Crystal; Space group; Functional; Remark; Excess enthalpy over a mechanical mixture of P21/m Sr2GaGeN and P21/m Sr2GaSiN [meV per atom]
Sr4Ga2SiGeN2; Pm; AM05; doubtful: it includes the strain energy of another functional's geometry; 0.200